non-crystalline InGaZnO$_{4}$ formed by cooling at 270 kelvin per picosecond, O atom (bonded to 1 In, 1 Ga and 2 Zn; 3.43 Å from the defect) at an O vacancy holding one H (charge +1; as H on metal; the missing O was bonded to 1 In and 3 Zn; nearest metals Zn at 1.9 Å, Zn at 1.9 Å, Zn at 2.3 Å, In at 2.4 Å and Ga at 3.6 Å); LAK on r2SCAN geometries (remark: such values missed their lab check; a learned potential made the glass); C_Q(¹⁷O): -2.85 MHz